First-principles data

Bi grain boundary diffusion along the Σ9 (221)[11̄0] symmetric tilt boundary in fcc Cu
functional: RPBE
remark: the same calculation in r2SCAN missed its lab check
segregation energy, E_seg, with respect to the most stable bulk site in Cu (negative for attraction): -0.99 eV